Hg₀.₀₆₂₅Zn₀.₁₈₇₅Mg₀.₇₅S₀.₅₆₂₅Se₀.₄₃₇₅/Mg₀.₅Cd₀.₅Se interface (substrate: InP(001)); HSE06 + SOC; CBO (Mg0.5Cd0.5Se relative to Hg0.0625Zn0.1875Mg0.75S0.5625Se0.4375): -0.423 eV; VBO (Hg0.0625Zn0.1875Mg0.75S0.5625Se0.4375 relative to Mg0.5Cd0.5Se): -0.326 eV; calculated bandgap of Hg₀.₀₆₂₅Zn₀.₁₈₇₅Mg₀.₇₅S₀.₅₆₂₅Se₀.₄₃₇₅: 3.08 eV; calculated bandgap of Mg0.5Cd0.5Se: 2.33 eV
orthorhombic BaSi₂O₅ (100) with a rhombohedral NaTmS₂ (0001) overlayer; r²SCAN+rVV10; W_sep: 0.927 J m-2; closest atomic contact across the interface: 2.28 angstrom; potential step due to the interface dipole: -0.222 eV